Formula	Symmetry	System	Functional	Remark	Result
the gas-phase ion-pair formation e⁻ + AuMe3 → AuMe2⁻ + CH3⁺ + e⁻	-	-	CCSD(T)//ωB97X-D3(BJ)	not checked against measurements	thermodynamic threshold energy at 0 K 8.80 eV
cubic ordered InAs₀.₂₅P₀.₇₅	P-43m	Ti interstitial, ordered phase of the alloy	r2SCAN+rVV10	-	titanium Bader net charge at a total defect charge of +4 1.55 e; titanium Bader net charge at a total defect charge of +3 1.45 e; titanium Bader net charge at a total defect charge of +2 1.29 e; titanium Bader net charge at a total defect charge of +1 1.07 e
Cl_O in amorphous In-Ga-Zn-O (In:Ga:Zn = 3:2:1)	-	on O site, pre-defect bond distances 1.97 Å to Ga and 2.12/2.19/2.22 Å to In	r²SCAN	a learned potential made the glass; not checked against measurements; one site in one model	reaction energy ΔE for V_O (charge 0) + ½Cl₂ → filled site (charge +1) with EF at the conduction band minimum (negative if favourable) -1.97 eV; reaction energy ΔE for V_O (charge +2) + ½Cl₂ → filled site (charge +1) with EF at the conduction band minimum (negative if favourable) -1.49 eV
a-InGaZnO₄ obtained at a quenching rate of 3 K ps⁻¹	-	O atom (bonded to 1 Ga and 3 Zn; 3.02 Å from the defect) at interstitial H (charge -1; as H on metal; nearest metals Zn at 1.6 Å, Zn at 1.9 Å, In at 2.5 Å, Zn at 2.7 Å and In at 2.8 Å)	r²SCAN	not checked against measurements; a learned potential made the glass; usually not the lowest form at this charge; includes a lasting rearrangement of the glass; without the cell's charged background, about 0.2 eV higher per unit of positive charge; with the core hole its sign may differ	O 1s BE shift (initial state only) vs. mean O BE of the defect-free film 0.40 eV; initial-state ΔBE(O 1s) vs. the same atom without the defect 0.11 eV
AlB2-type MgB2	P6/mmm	(10-11) top surface, current along [-12-10], single crystal with fully diffuse surfaces	r2SCAN + a Boltzmann size-effect model	not checked against measurements; its bulk resistivity comes from a calculation that missed its lab check	ρ(295 K) of a square wire, w = h = 5 nm 24.1 micro-ohm cm; ρ(295 K) of a square wire, w = h = 10 nm 16.0 micro-ohm cm; ρ(295 K) of a square wire, w = h = 20 nm 11.4 micro-ohm cm
an isolated pair of neutral Mg and Ta atoms	-	lowest electronic state found, relative to the separate atoms	scalar-relativistic ωB97M-V	not checked against measurements	E_int at R = 0.25 Å 8335.9 eV; E_int at R = 0.3 Å 5295.1 eV; E_int at R = 0.35 Å 3520.2 eV; E_int at R = 0.4 Å 2441.5 eV; E_int at R = 0.45 Å 1744.9 eV; E_int at R = 0.5 Å 1268.0 eV
hexagonal GaN	P6₃mc	interstitial Cu at the extrinsic stacking fault on (0001), net charge +1 e	r²SCAN	-	QTAIM charge q(Cu) on the minimum-energy site in or adjoining the fault 0.45 e; dNN for Cu on the lowest-energy site in or beside the fault 2.015 Å; Bader charge on Cu in the bulk-like region far from the fault 0.46 e; Cu nearest-neighbour distance far from the fault plane 1.989 Å
pseudomorphic Ir overlayer on Rh(100)	-	2 monolayers	r2SCAN+rVV10	-	workfunction 5.76 eV; minimum first-layer–substrate Rh distance 2.70 Å; net Bader charge per atom of the first layer 0.03 e; layer-resolved Hirshfeld spin moment per atom of the top layer, absolute value 0.00 μ_B; top-layer εd relative to EF -2.24 eV